Crystal & System & Method & Remark & Quadrupole coupling C_Q of ¹⁷O [MHz] \\
\hline
a-InGaZnO4 at a low density of 4.75 g/cm³ & O atom (bonded to 2 In and 1 Ga; 3.87 Å from the defect) at an O vacancy holding one H (charge +1; as H on metal; the missing O was bonded to 2 In and 1 Ga; nearest metals Ga at 1.8 Å, In at 2.3 Å, In at 2.4 Å, Ga at 3.3 Å and Zn at 3.4 Å) & HSE06 on r2SCAN geometries & such values missed their lab check; a learned potential made the glass & 5.26 \\